Within HISS, a slab cut parallel to the (001) plane of Pb2O3 (~9 Å thick) is found to have a CBM depth below vacuum of 4.1 eV. Within ωB97X, substitutional Li (site 2 of 2) in trigonal S (No. 145) (1/27 substitution) (remark: doubtful) is found to have a calculated largest spacing between adjacent energy levels near the Fermi level of 4.837 eV. In experiments on undoped S (Fddd), the band gap is 2.6 eV (300 K). Ga replacing Sb (next to 3 Ni, 1 Rh and 6 Ti) in rhombohedral Ti2RhNiSb2 (No. 160) (1/8 substitution) was studied in DFT-HSE06, where its DOS near E_F (about ±0.4 eV) equals 0.403 states/eV per atom. Within DFT-r2SCAN, cubic ordered Pd3Al0.5In0.5 (No. 225) is found to have a cell parameter a of 7.877 Å, a theoretical density of 10.60 g/cm³, a mean nearest-neighbour distance of 2.785 Å and an average distance between Pd and its 12 nearest neighbours of 2.785 Å. A 2D sheet of monoclinic Bi2Sb4SeTe8 (No. 12) (1-layer) was studied in HSE06+D3(BJ) (remark: doubtful: it includes the strain energy of another functional's geometry), where its E_f equals -0.1 eV/atom. Ca replacing Ba in orthorhombic BaHOI (No. 62) (1/8 substitution) was studied in PET-OMat-S (machine-learned potential), where its substitution energy equals 0.3 eV. Within vdW-DF-C09, monoclinic Zr2TaWC4 (No. 10) is found to have a DOS near E_F (about ±0.4 eV) of 0.303 states/eV per atom. Bi replacing Si in monoclinic Ag2FeSiS4 (No. 7) (1/4 substitution) was studied in DFT-r2SCAN, where its substitution energy equals 2.2 eV.